Simulation summary

With HSE06 on r2SCAN geometries, we obtain for an O atom (bonded to 2 Ga and 2 Zn; to 2 Ga and 1 Zn without the defect; 2.90 Å from the defect) at an O vacancy (charge +2; the missing O was bonded to 1 In, 1 Ga and 1 Zn; nearest metals In at 1.8 Å, Zn at 2.1 Å, Ga at 2.5 Å, Zn at 2.8 Å and Zn at 3.1 Å) in a-InGaZnO4 at a low density of 5.24 g/cm³ (remark: such values missed their lab check; a learned potential made the glass; includes a lasting rearrangement of the glass) a quadrupole coupling C_Q of ¹⁷O of -2.98 MHz.